At the PBEsol on HSE06 geometries level, the Al_Zr defect in m-zirconia (charge 0, spin 1/2, about C1 symmetry, nucleus: O with 3 Zr at 2.03 to 2.18 Å, 2.98 Å from the atom with the most spin) (remark: a lower, rearranged state exists) shows an isotropic ¹⁷O hyperfine constant A_iso of -2.27 MHz, an electron–nuclear dipolar coupling constant T for ¹⁷O (A∥ = A_iso + 2T) of -5.60 MHz, a nuclear quadrupole coupling constant of ¹⁷O of -0.94 MHz and a ∫(ρ↑ − ρ↓) dV over the atom's Voronoi cell of 0.035 electrons. According to transition-state theory on r²SCAN+rVV10, tetraisopropoxohafnium adsorbed on a full inhibitor layer of acetylacetone (enol) (bound by Hacac → C5H7O2* + ½ H2; 2.7 per nm²) on clean W(110) (surface cell area 1.48 nm²) (remark: not checked against measurements; with estimated vibrations) has an Arrhenius activation energy of molecular desorption at 250 °C of 0.81 eV, a log10 of the prefactor of molecular desorption in s⁻¹ at 250 °C of 19.9, a log10[k_des,mol (s⁻¹)] at 150 °C of 10.2 and a log10[k_des,mol (s⁻¹)] at 250 °C of 12.1. According to DFT-PBEsol, brookite TiO2:Sc (2 Sc_Ti + 1 V_O per 8 f.u.) (most stable of the configurations tested, unstressed) (remark: the same calculation in r2SCAN+rVV10 missed its lab check; these methods wrongly put other TiO2 phases below rutile; the brookite cell's phonons weren't tested) has an energy with the rutile phase taken as zero of -31.3 meV per formula unit. At the r²SCAN+rVV10//rev-vdW-DF2 level, *CH2CH → *C2H2 + *H on CoSi2(111) (Si-terminated) (remark: not checked against measurements) shows a reaction energy with each species adsorbed separately of -0.16 eV. According to DFT (LDA), polar orthorhombic Hf0.5Zr0.5O2 (space group 29) with cation-site Ba at 3.12% and compensating O vacancies on 1.56% of the O sublattice ((111)-oriented film at 0% biaxial strain, single Zr16Hf15BaO63 special quasirandom structure) (remark: not checked against measurements) has a calculated band gap (counting any defect levels) of 3.79 eV. At the LAK ΔSCF on r²SCAN geometries level, the O atom (of those within 4 Å) whose 1s level changes most at an O vacancy (charge 0) in non-crystalline In-Zn oxide of metal composition In:Zn = 1:2 (remark: not checked against measurements; a learned potential made the glass; some sites may ionize in a larger cell; some sites aren't minima in HSE06; some sites include a lasting rearrangement of the glass) shows a mean O 1s core-level binding-energy shift over 8 sites (relative to the O mean in the defect-free film) of -0.14 eV, a lowest of 8 site-resolved oxygen 1s binding-energy shifts, with the oxygen mean in the defect-free film taken as zero of -0.68 eV, a highest of 8 site-resolved oxygen 1s binding-energy shifts, with the oxygen mean in the defect-free film taken as zero of 0.60 eV and an O 1s ΔBE spread (1σ over 8 sites) of 0.39 eV. At the rev-vdW-DF2 level, Ti(CH2)(CH3)Cp2 adsorbed on Si-terminated C54-TiSi2(111) shows a nearest-neighbour C_ads–Si_surf distance of 1.87 Å, a nearest-neighbour C_ads–Ti_surf distance of 2.47 Å, a max. Ti-C bond length (adsorbate) of 2.43 Å and a longest C–C bond in the adsorbed species of 1.42 Å. According to DFT-PBEsol, TiO2 (anatase, 8 f.u. cell, 3 Zr in place of Ti) (one SQS supercell relaxed to zero stress, P2 symmetry, parent anatase axes, a ≤ b, clamped single-domain response at 0 K) (remark: the same calculation in r2SCAN+rVV10 missed its lab check; a very soft mode makes the permittivity uncertain along one axis; the cell is polar, so this may be a frozen ferroelectric's response) has a static relative permittivity εr (lowest principal value) of 23.8, a second-largest eigenvalue of the total (electronic + ionic) dielectric tensor of 66.8 and a largest principal component of the total (electronic + ionic) static dielectric tensor of 162. According to r²SCAN+rVV10//rev-vdW-DF2, C2H5 adsorbed on (10-11)-oriented ε-TaN terminated by nitrogen atoms (remark: the same calculation in rev-vdW-DF2 missed its lab check) has a ΔE_form (ref. CH4(g) and H2(g)) of 0.07 eV. According to r²SCAN+rVV10, AlCl3 adsorbed on bare anatase TiO2(001) (coverage 0.78 per nm², intact) (remark: not checked against measurements; partly dissociated, with a bond stretched by over 18%; the real surface's reconstruction is left out; a bond of the surface opens) has an adsorption energy using one-half the total energy of free Al2Cl6 as the zero of -3.77 eV. At the DFT-r2SCAN level, Al substituting for Co at the coincidence interface of Si-terminated CoSi2(111) with Ta-terminated WC-type TaN(0001) (substituting for Co 1.2 Å from the interface plane, one solute atom per 0.86 nm², matched at 7:12 surface cells, rotated by 10.9°, TaN strained by -2.2% and -2.2%) (remark: not checked against measurements; an idealized interface, with no sites tried inside the TaN) shows a bulk-to-segregation-site energy difference for the solute, substitutional in bulk CoSi2 as reference (negative = exothermic segregation) of -0.14 eV. At the rev-vdW-DF2 level, adsorbed SiIOC(CH3)(CHC(CH3)(O)) on PtSi(011) (Si termination, lattice parameters b < a < c) shows a net Bader charge of the adsorbate of -1.02 e, a Δφ on adsorption at 1.58 nm² per adsorbate of -0.22 eV and a largest harmonic frequency of the adsorbed species of 3063 cm-1. At the r²SCAN on HSE06 geometries level, the Al_C defect in diamond (carbon) (charge +1, spin 1, about C3v symmetry, nucleus: Al with 4 C at 1.76 to 1.81 Å, part of the defect, 1.81 Å from the atom with the most spin) (remark: probably depends on the cell's size) shows an e²qQ/h of ²⁷Al of -15.4 MHz and a ∫(ρ↑ − ρ↓) dV over the atom's Voronoi cell of 0.089 electrons. According to LAK + Boltzmann transport with a constant mean free path, cubic Ni2CuSb (space group Fm-3m, #225) (geometry optimized at the r²SCAN level) (remark: the same calculation in r2SCAN missed its lab check; the lattice has imaginary phonons at 295 K in one or more functionals) has a weak-field ordinary Hall coefficient at 295 K of 0.578 ×10⁻¹⁰ m³/C. According to r²SCAN with half a core hole, the mean spectrum of 8 random O atoms in amorphous InGaZnO_x (In/Ga/Zn molar ratio 1/3/6) (no defects, quench #2, broadening = 1 eV, energy calibrated to expt. ZnO peak) (remark: such values missed their lab check; a learned potential made the glass) has a rising-edge energy at 0.25 Mb in the O K-edge absorption spectrum of 532.40 eV, a spectral centroid Ec of the oxygen K-edge absorption in the range 528 to 548 eV of 538.93 eV and an O K-edge XAS peak position (only peak) of 536.0 eV. At the rev-vdW-DF2 level, the BH(a) → B(a) + H(a) dissociation step on the Ir(111) facet (remark: this method missed its lab check) shows an Ea from the adsorbed reactant of 0.40 eV.